Within DFT-r2SCAN, GaSb (No. 216) (relaxed [111] tensile loading at a fixed hydrostatic pressure of −2 GPa, stress and strain measured from equilibrium at that pressure) is found to have a distance between the Ga-Sb neighbours that the load stretches most (at 0% tensile strain) of 2.694 Å, a distance between the Ga-Sb neighbours that the load stretches most (at 1% tensile strain) of 2.711 Å, a distance between the Ga-Sb neighbours that the load stretches most (at 2.5% tensile strain) of 2.740 Å, a distance between the Ga-Sb neighbours that the load stretches most (at 5% tensile strain) of 2.792 Å, a distance between the Ga-Sb neighbours that the load stretches most (at 7.5% tensile strain) of 2.854 Å and a distance between the Ga-Sb neighbours that the load stretches most (at 10% tensile strain) of 2.924 Å.